Simulation summary

hexagonal gallium nitride, Fe_Ga-In_Ga pair, charge +1, spin 2, about Cs symmetry, nucleus: Fe with 4 N at 1.89 to 1.94 Å, part of the defect and with the most spin / HSE06 (remark: transition-metal guests' couplings missed their lab check; the orbital term is left out, and may be large) / isotropic component of the ⁵⁷Fe A tensor: -14.3 MHz / axial component T of the ⁵⁷Fe hyperfine tensor (A∥ = a_iso + 2T): 0.81 MHz